DFT (PBE) predicts that orthorhombic NaH2N has a hole mass (harmonic mean over directions) of 2.246 m_e. r2SCAN+rVV10 predicts that RuFe (space group P4/mmm) (-1% uniaxial strain along [100]) (remark: doubtful) has a volume of 12 Å³/atom. DFT (r2SCAN) predicts that antifluorite potassium telluride (at 1 GPa) has a computed smallest direct gap of 2.807 eV. DFT (LDA) gives TeMoO6 (space group P4/mbm) (at 10 GPa) (remark: doubtful) a hole mass (harmonic mean over directions) of 1.696 m_e.